First-principles data

Ta3O7F in Cmmm by HSE06 => theoretical band gap 3.8 eV
AsCaLi in No. 62 by HSE06 => theoretical band gap 1.8 eV
HfSnO4 in P2/c by r²SCANh => theoretical band gap 5.1 eV
La2NiSi in No. 38 by r²SCAN+rVV10 => theoretical band gap 0.0 eV